{"compound": "ordered Ta0.5Nb0.5Mo0.5W0.5N2", "space_group": "Pmm2", "system": "applied [100]–[010] shear of +3%", "method": "r²SCAN", "calculated band gap [eV]": 0.00}